Crystal  Symmetry  System  Theory  Remark  Result
Al1 N1  -  Zr<sub>Al</sub>-Ca<sub>Al</sub> associate, in its lowest form at each charge  r2SCAN  not checked against measurements  lowest principal value of the elastic dipole (positive if it expands the crystal) (charge 0) 19.8 eV; middle principal value of the elastic dipole (positive if it expands the crystal) (charge 0) 31.3 eV; highest principal value of the elastic dipole (positive if it expands the crystal) (charge 0) 31.4 eV
fluorinated monoclinic HfO2(-111), with 18.3 F per nm²  -  reaction Hf* + 4 F* + NH3(g) → Hf vacancy + HfF4(NH3)(g) at a top Hf atom (originally bonded to 6 F; already out on the surface, 6.3 Å from its lattice site), in a rebuilt form of the surface, 1.31 nm² cell  HSE06-D3(BJ)//r²SCAN+rVV10  not checked against measurements; the surface has many rebuilt forms, and lower ones may exist; the surface is metastable, as it has a lower form  overall reaction energy per atom removed 1.40 eV
single tin atom on the (110) face of tantalum  -  -  r²SCAN+rVV10  -  distance to the nearest Ta atom (at its lowest site) 2.80 Å; height above the clean surface's outermost atom (at its lowest site) 2.19 Å; Bader charge (at its lowest site) -0.37 e; magnitude of its Hirshfeld spin moment (at its lowest site) 0.00 μB
RuHF<sub>4</sub> + H<sub>2</sub> → RuH<sub>2</sub>F<sub>3</sub> + HF (gas-phase protonolysis)  -  -  PW6B95-D3(BJ)//ωB97X-D3(BJ)  the same calculation in ωB97M-V missed its lab check on activation energies; spin-contaminated  activation enthalpy at 298 K (from separated reactants, doublet path) 181.1 kJ/mol
a shorted capacitor of polar (Pca21) Hf0.5Zr0.5O2 (001) between HfN(110) electrodes  -  8 cation planes thick, ordered alloy, rock-salt HfN strained to fit the film, abrupt single-domain model, polarization counted from cubic fluorite, planes counted from the interface that the polarization points away from  r²SCAN+rVV10  not checked against measurements; the electrode is strained by up to 5.1%  mean cation Bader charge in cation plane 1 2.50 e; mean cation Bader charge in cation plane 2 2.67 e; mean cation Bader charge in cation plane 3 2.67 e; mean cation Bader charge in cation plane 4 2.67 e; mean cation Bader charge in cation plane 5 2.67 e; mean cation Bader charge in cation plane 6 2.66 e
gaseous SbCl2(NEt2)⁻  -  doublet, anion of: dichloro(diethylamido)antimony  ωB97X-D3(BJ)  -  zero-point energy 3.830 eV
Fe-substituted wurtzite GaN (8.33% cation-site substitution)  -  stress-free, one quasi-random Ga44Fe4N48 cell, uniform polarization reversal through the layered hexagonal structure  r²SCAN+rVV10  an electronic state is unsure  volume per cation site (at the transition state) 22.20 Å³; c/a ratio (at the transition state) 1.412; calculated band gap (at the transition state) 1.20 eV
Al(CH<sub>3</sub>)<sub>3</sub>* → Al(CH<sub>3</sub>)<sub>2</sub>* + CH<sub>3</sub>* on the (110) face of CoAl, Al/Co-terminated, with 6.6 CH<sub>3</sub> nm⁻² preadsorbed  -  0.91 nm² cell  harmonic transition-state theory on optB88-vdW//rev-vdW-DF2  the same calculation in rev-vdW-DF2 missed its lab check on clean surfaces' barriers; the layer rearranges into a higher form than its reference, and a lower one may exist; an adsorbed state may be short-lived; only an estimate, as no saddle converged; DFT didn't follow the whole path  log10 of the backward rate constant in s⁻¹ (300 °C, per site at unit coverages) -3.2
reaction Al(N(CH3)2)2(dmap)* → Al(N(CH3)2)(dmap)* + N(CH3)2* on Al-terminated Ni2Al3(10-11)  -  dmap: 1-dimethylamino-2-propoxide  harmonic transition-state theory on RPBE//rev-vdW-DF2  the barrier may be far too high, as the path may not begin at the reactant's lowest pose  log10 of the forward rate constant in s⁻¹ (200 °C) -0.3; log10 of the forward rate constant in s⁻¹ (300 °C) 1.9; log10 of the forward rate constant in s⁻¹ (400 °C) 3.5; log10 of the backward rate constant in s⁻¹ (300 °C, per site at unit coverages) -3.7; log10 of the reaction probability per collision from the gas (300 °C) -9.8
attack of H<sub>3</sub>PO<sub>4</sub>(aq) that breaks the Si–N bond of Si(NH<sub>2</sub>)<sub>3</sub>-NH<sub>2</sub> (a cluster representing silicon nitride)  -  no further explicit waters, etchant at 1 mol/L, associative path  DLPNO-CCSD(T)/CBS//B3LYP-D4 plus ωB97M-V/SMD solvation  this method missed its lab check; ωB97M-V's Si-N barriers are far below those from measured etch rates  Gibbs energy barrier at 25 °C (largest rise from the reactants or any minimum reached first) 36.1 kJ/mol; log10 of the Eyring rate per bond in s⁻¹ (25 °C, 1 mol/L of etchant) 6.5
otherwise unpassivated GaSb(110) surface  -  reaction Al(CH3)2* → AlCH3* + CH3(g) (desorption of a radical) at a surface Sb atom, 1.58 nm² cell  rev-vdW-DF2//r²SCAN+rVV10  not checked against measurements; includes a rearrangement of the surface  desorption energy 2.68 eV
a-In-Zn-O (cation ratio In:Zn = 1:1)  -  Zn atom (bonded to 4 O at 1.85 to 2.03 Å), defect-free, quenched sample 7  HSE06 on r²SCAN geometries  such values missed their lab check; a learned potential made the glass  quadrupole coupling C_Q of ⁶⁷Zn -26.2 MHz
PtAl2  Fm-3m  fluorite-type structure, under a constant hydrostatic pressure of 4 GPa, in tension along [100], other stresses relaxed, stress and strain counted from the hydrostatic state  r2SCAN  past the first instability in r2SCAN  volume change (at 25% tensile strain) 4.5 %; volume change (at 27.5% tensile strain) 5.2 %; volume change (at 30% tensile strain) 6.0 %; volume change (at 32.5% tensile strain) 6.9 %; volume change (at 35% tensile strain) 8.1 %; volume change (at 37.5% tensile strain) 9.0 %
vacancy-compensated Y-doped Pca2₁ Hf<sub>0.5</sub>Zr<sub>0.5</sub>O<sub>2</sub>, Y on 12.5% of cation sites and vacancies on 3.12% of O sites  -  clamped to the polar phase's (001) plane at -2% biaxial strain, in its own lowest orientation, one quasi-random Hf14Zr14Y4O62 cell  r2SCAN  not checked against measurements  shortest edge of the pseudocubic cell 4.988 Å; middle edge of the pseudocubic cell 5.167 Å; longest edge of the pseudocubic cell 5.311 Å
HfAl<sub>2</sub>O<sub>5</sub> in non-crystalline form  -  one H2 molecule, at one cell's bottleneck, in a ring of 4 Al, 2 Hf and 6 O atoms, centred 1.5 Å from the nearest atom of the undisturbed glass, closest contact H to O 2.08 Å  rev-vdW-DF2 on r²SCAN+rVV10 geometries  not checked against measurements; a learned potential made the glass; for the intact gas, which may also react with the glass  barrier to permeation (highest point of the easiest path through the glass, relative to the free gas) 1.51 eV; barrier to diffusion (highest point of the easiest path through the glass, relative to the lowest site) 0.89 eV
the reactant complex of the gas-phase ligand exchange Rh(MeCp)(chd) + AlCl3 → Rh(chd)Cl + Al(MeCp)Cl2  -  singlet; chd: 1,3-cyclohexadiene  ωB97X-D3(BJ)  -  Rh-C distance (bond that the reaction breaks) 2.23 Å; Rh-C Mayer bond order (bond that the reaction breaks) 1.58; Al-Cl distance (bond that the reaction breaks) 2.11 Å; Al-Cl Mayer bond order (bond that the reaction breaks) 1.15; Rh-Cl distance (bond that the reaction forms) 5.14 Å; Rh-Cl Mayer bond order (bond that the reaction forms) 0.00